Calculated properties

DFT (r2SCAN) predicts that a Zn atom (bonded to 4 O; 3.78 Å from the defect) at interstitial H (charge -1; as H on metal; nearest metals Zn at 1.7 Å, In at 2.0 Å, Ga at 2.4 Å, Zn at 3.0 Å and Ga at 3.1 Å) in amorphous InGaZnO4 (cooled at 3 K/ps) (remark: not checked against measurements; a learned potential made the glass; usually not the lowest form at this charge; without the cell's charged background, about 0.2 eV higher per unit of positive charge; with the core hole its sign may differ) has an initial-state ΔBE(Zn 1s) vs. the Zn mean in the defect-free film of 0.08 eV and a Zn 1s binding energy shift without final-state effects, relative to the same atom in the absence of the defect of -0.24 eV.